DFT results

Task: estimate the r²SCAN+rVV10 result for RbCd₃Br₇ (rubidium cadmium bromide) in C2/m, monoclinic.
Answer: shortest Cd–Br bond length 2.66 Å and shortest Rb–Br bond length 3.42 Å

Task: estimate the hybrid DFT (HSE06) result for the (112) surface of BaLa₂MnS₅ (barium lanthanum manganese sulfide) in I4/mcm, tetragonal (outermost layer a half-occupied layer of Mn₂S₂, subsurface S, from the bulk band edges).
Answer: electron affinity (EA) 3.47 eV

Q: What does r²SCAN with HSE06 band edges give for the H interstitial (Hᵢ) in CdSbS₂Cl in Pnma, orthorhombic (defect formation energy minimized over growth conditions)?
A: The defect formation energy of the +1 charge state for EF at the valence band edge is 0.17 eV, the defect formation energy of the 0 charge state for EF at the valence band edge is 2.26 eV and the defect formation energy of the -1 charge state for EF at the valence band edge is 3.68 eV.

Task: estimate the r²SCAN+rVV10 result for Cd₂SnBr₆ (cadmium tin bromide) in C2/m, monoclinic.
Answer: E_exf 11.7 meV Å⁻², energy of exfoliation 57 meV/atom and exfoliation energy from a more stable stacking 12.1 meV Å⁻²